Ac2TeSe (P63/mmc, hexagonal) by r2SCAN+rVV10 => V/N 34.4 Å³/atom
Zr8C7O2 (P-3m1, trigonal) by r2SCAN meta-GGA => V/N 12.8 Å³/atom
SnCd14Te16 (I-42m, tetragonal) by r2SCAN+rVV10 => V/N 34.8 Å³/atom
Ir2Ba3O9 (R-3c, rhombohedral) by r2SCAN meta-GGA => K_0 79 GPa
Li2TaVO6 (R3) by r2SCAN+rVV10 => density 5.78 g/cc, cohesive energy 6.07 eV atom⁻¹
AlGaZrGe(101) surface (I-4m2, tetragonal) by r2SCAN meta-GGA => surface energy σ 1.09 J/m2
zinc tantalate (R3, rhombohedral), He_{i} by r2SCAN meta-GGA (remark: in a cell of 18 atoms) => single-atom helium binding energy in the host -0.37 eV, volume change on inserting one He atom 3.0 Å^3
Al3InN4 (Pmn21, orthorhombic), F_{N} by the study of a defect (r2SCAN, against HSE06's band edges) => mid-gap defect formation energy in the most favourable chemical-potential limit 2.22 eV
Al3Mo8N16 (P63/mmc) by r2SCAN meta-GGA => density 6.96 g/cc, E_hull (compound itself excluded from the hull) 66 meV atom⁻¹, cohesive energy 5.59 eV atom⁻¹, DOS at E_F 0.23 per eV per atom
Al7PtF24 (C2/m, monoclinic) by r2SCAN meta-GGA (remark: the magnetic order is undecided) => largest atom-resolved magnetic moment 0.56 μ_B, J_s 0.03 T, energetic preference for ferromagnetism over the lowest-lying alternative ordering 0.0 meV per magnetic atom
Zr3Hg2C2 (R-3m), (0001) surface, slab: large by r2SCAN meta-GGA => E_ads(F) from r2SCAN -0.49 eV
OsY2I2 (R-3m, rhombohedral) by r2SCAN+rVV10 => V/N 30.9 Å³/atom